Within PBE, the (11-20) surface of CuPt-ordered Ga2AsSb [R3m] (4.2 Å film) is found to have a conduction band minimum below the vacuum level of 3.53 eV.
Within PET-MAD-S 1.6+D3(BJ) (machine-learned potential), a two-dimensional (2D) nanosheet of antimony selenide (Sb2Se3) [Pnma] (N = 2 layers) is found to have a cleavage energy of 0.43 J m⁻².
Within BLYP, PtNiCu2 [Cm] (remark: doubtful) is found to have a magnetization M of 0.00 μB per atom.
Within PBE, ZrTiSi2 [Pmc21] is found to have a N(E) within ~0.4 eV of EF of 0.371 states/eV per atom.
A neutral Al vacancy (VAl) in TaAl [R-3m] (32-site supercell, μ_Ta at the Ta-rich limit) was studied in MACE-MPA-0 (machine-learned potential), where its energy of formation equals 2.12 eV.
A neutral S antisite on the Mo site (SMo) in NbMoS2Se2 [P3m1] (24-site supercell) was studied in PBE+D3(BJ) (remark: doubtful), where its N(E) within ~0.4 eV of EF equals 0.572 states/eV per atom.
Within PBEsol, copper (Cu) [Fm-3m] is found to have a N(E) within ~0.2 eV of EF of 0.307 states/eV per atom and a ⟨vF⟩ of 10.81 10⁵ m/s.
A Mg substitutional on Ti (MgTi) (site 3 of 3) in Ti6GaAlC2 [P4/mmm] (with 16.7% magnesium) was studied in PW91, where its N(E) within ~0.4 eV of EF equals 0.683 states/eV per atom.
The (010) surface of In3NPAs [Cm] (4.0 Å slab) was studied in PBE, where its surface energy equals 0.42 J m⁻².
Within WC, the (111) surface of L12 scandium trialuminide [Pm-3m] (14.1 Å slab) is found to have a N(E) within ~0.2 eV of EF of 0.410 states/eV per atom.
Within PET-OMat-S (machine-learned potential), the (110) surface of PtPdSi2 [Pmc21] (9.2 Å slab) is found to have a surface energy of 1.01 J m⁻².
TaMoAs2I2 [Cm] was studied in PBE+D3(BJ), where its avg. interlayer spacing equals 6.351 Å.